DFT results

* HfO<sub>2</sub>/SiO<sub>2</sub> gate stack on Si(001), O atom (bonded to 4 Hf at 2.10 to 2.50 Å; 5.2 Å from the defect's centre; 3.1 Å into the amorphous HfO2 from the SiO2/HfO2 interface nearest the channel's upper face) at an O vacancy (charge 0; 4.5 Å into the amorphous HfO2 from the SiO2/HfO2 interface nearest the channel's upper face) in a stack: PBEsol ΔSCF on HSE06 geometries (remark: atoms' shifts narrowly missed their lab check; one small model of the interface; a final state kept from drawing electrons into an empty level; includes this model's interface dipole) shift in the oxygen 1s binding energy from its average in the interior of the amorphous SiO<sub>2</sub> on the channel's upper face in the structure without the defect -1.62 eV, initial-state term of the O 1s binding-energy shift relative to the average line in the amorphous SiO<sub>2</sub> on the channel's top face without the defect -0.22 eV, final-state contribution to the O 1s core-level shift, referenced to the mean line in the defect-free amorphous SiO<sub>2</sub> on the channel's upper face -1.40 eV